Q: What does optB88-vdW//rev-vdW-DF2 give for the reaction O2* → 2 O* on Ru(10-15) precovered with 2.2 tmm per nm² (1.35 nm² cell, tmm: trimethylenemethane) (remark: the same calculation in rev-vdW-DF2 missed its lab check on clean surfaces' barriers; counts from the reactant's rearranged layer; the search may have missed a lower arrangement of the layer; any barrier to entering the layer is left out; no saddle was found on the path)?
A: The peak energy of the proposed reaction pathway with respect to the gaseous reactant is -3.07 eV.

Task: estimate the RPBE//rev-vdW-DF2 result for the reaction Si2H6* → 2 SiH3* on Si-terminated TaSi2(10-12) precovered with 6.5 I per nm² (1.53 nm² cell) (remark: the surface itself rearranges; the layer rearranges into a higher form than its reference, and a lower one may exist; the search may have missed a lower arrangement of the layer; any barrier to entering the layer is left out; no saddle, and the path may rise further).
Answer: peak energy of the proposed reaction pathway with respect to the gaseous reactant 2.96 eV